At the rev-vdW-DF2//r2SCAN+rVV10 level, the reaction Co(DME)* + 2 Cl* → Co vacancy + CoCl2(DME)(g) (DME = 1,2-dimethoxyethane) at a top Co atom (originally bonded to 5 Cl) on CoCl2(10-14) surface (1.49 nm² cell) (remark: not checked against measurements) shows an energy cost of releasing the etch product from the surface into the gas phase of 1.74 eV.

According to r2SCAN+rVV10, the reaction Al(acac)2* + F* → Al vacancy + AlF(acac)2(g) at a top Al atom (originally bonded to 3 F and 3 O) on fluorinated α-Al2O3(0001), with 10.2 F per nm² (in a rebuilt form of the surface, 1.37 nm² cell) (remark: not checked against measurements; crowded by its periodic images; the starting site has a lower form; the surface has many rebuilt forms, and lower ones may exist) has an energy cost of releasing the etch product from the surface into the gas phase of 5.83 eV.

According to r2SCAN+rVV10, the reaction Cu(CH3COO)2* → Cu(CH3COO)2(g) at the added Cu atom (originally bonded to 3 Cu) on Cu(111) with an adatom (1.37 nm² cell) (remark: not checked against measurements) has an energy cost of releasing the etch product from the surface into the gas phase of 2.70 eV.

At the r2SCAN+rVV10 level, the reaction Ga(OCH3)2* + F* → Ga vacancy + GaF(OCH3)2(g) at a top Ga atom (originally bonded to 5 F) on GaF3(01-12) at its fivefold site (2.01 nm² cell) (remark: not checked against measurements; a state may be metastable) shows an energy cost of releasing the etch product from the surface into the gas phase of 5.21 eV.

According to r2SCAN+rVV10, the reaction Hf(CH3)* + 3 Cl* → Hf vacancy + HfCl3(CH3)(g) at a top Hf atom (originally bonded to 4 O and 3 Cl) on chlorinated m-HfO2(-111), Cl areal density 9.2 × 10¹⁴ cm⁻² (1.31 nm² cell) (remark: not checked against measurements; includes the strain of a crowded layer; may include a rearrangement of the surface) has an energy cost of releasing the etch product from the surface into the gas phase of 1.67 eV.

At the RPBE//r2SCAN+rVV10 level, the reaction In(Me2amd)2* + F* → In vacancy + InF(Me2amd)2(g) (Me2amd = N,N'-dimethylacetamidinate) at a top In atom (originally bonded to 6 F) on InF3(01-12) (1.17 nm² cell) (remark: not checked against measurements; a state may be metastable) shows an energy cost of releasing the etch product from the surface into the gas phase of 0.83 eV.

According to RPBE//r2SCAN+rVV10, the reaction SnCl4* → Sn vacancy + SnCl4(g) at a top Sn atom (originally bonded to 6 F) on SnF4(001) surface (1.65 nm² cell) (remark: not checked against measurements; a state may be metastable) has an energy cost of releasing the etch product from the surface into the gas phase of -0.67 eV.

According to rev-vdW-DF2//r2SCAN+rVV10, the reaction InI* + 2 F* → In vacancy + InF2I(g) at a top In atom (originally bonded to 3 O and 3 F) on F-terminated bixbyite In2O3(111) (3.4 F nm⁻²) (1.78 nm² cell) (remark: not checked against measurements) has an energy cost of releasing the etch product from the surface into the gas phase of 5.12 eV.

According to rev-vdW-DF2//r2SCAN+rVV10, the reaction Al(SCH3)* + 2 F* → Al vacancy + AlF2(SCH3)(g) at a top Al atom (originally bonded to 5 F) on surface site with coordination number 5 on α-AlF3(01-12) (1.92 nm² cell) (remark: not checked against measurements) has an energy cost of releasing the etch product from the surface into the gas phase of 4.79 eV.

At the RPBE//r2SCAN+rVV10 level, the reaction Hf(C2H5)3* + F* → Hf vacancy + HfF(C2H5)3(g) at a top Hf atom (originally bonded to 6 F) on HfF4(100) surface (1.52 nm² cell) (remark: not checked against measurements) shows an energy cost of releasing the etch product from the surface into the gas phase of -1.00 eV.

At the RPBE//r2SCAN+rVV10 level, the reaction Ni* + 2 Cl* → NiCl2(g) at the added Ni atom (originally bonded to 4 Cl) on (10-14) NiCl2 with one additional NiCl2 unit (1.44 nm² cell) (remark: not checked against measurements; its electronic state is in doubt) shows an energy cost of releasing the etch product from the surface into the gas phase of 0.22 eV.

At the ωB97M-V//r2SCAN+rVV10 level, the reaction Ni(CH3COO)2* + 2 H* (on O) → Ni vacancy holding 2 H + Ni(CH3COO)2(g) at a top Ni atom (originally bonded to 5 O) on bare NiO(100) (1.38 nm² cell) (remark: not checked against measurements; a structure isn't fully relaxed; another spin state is close in energy) shows an energy cost of releasing the etch product from the surface into the gas phase of 3.26 eV.

According to HSE06-D3(BJ)//r2SCAN+rVV10, the reaction Sc(C2H5)* + 2 F* → Sc vacancy + ScF2(C2H5)(g) at a top Sc atom (originally bonded to 5 F) on ScF3(100) at its fivefold site (1.62 nm² cell) (remark: not checked against measurements; the vacancy's form may be peculiar to r2SCAN+rVV10) has an energy cost of releasing the etch product from the surface into the gas phase of 5.44 eV.

According to HSE06-D3(BJ)//r2SCAN+rVV10, the reaction HfCl* + 3 F* → HfF3Cl(g) at the added Hf atom (originally bonded to 6 F) on (100) HfF4 with one additional HfF4 unit (1.52 nm² cell) (remark: not checked against measurements) has an energy cost of releasing the etch product from the surface into the gas phase of 1.64 eV.

According to RPBE//r2SCAN+rVV10, the reaction Zn(PEt3)* + 2 F* → Zn vacancy + ZnF2(PEt3)(g) at a top Zn atom (originally bonded to 4 F and 1 O) on fluorinated hexagonal wurtzite (P6_3mc) ZnO(10-10) with 11.9 F/nm² (1.34 nm² cell) (remark: not checked against measurements; a state may be metastable; the surface is metastable, as it has a lower form) has an energy cost of releasing the etch product from the surface into the gas phase of 0.42 eV.

At the r2SCAN+rVV10 level, the reaction Zn(PMe3)2* + 2 Cl* → Zn vacancy + ZnCl2(PMe3)2(g) at a top Zn atom (originally bonded to 4 Cl) on (100) crystal face of the δ form of ZnCl2 (1.82 nm² cell) (remark: not checked against measurements; a state may be metastable) shows an energy cost of releasing the etch product from the surface into the gas phase of 2.18 eV.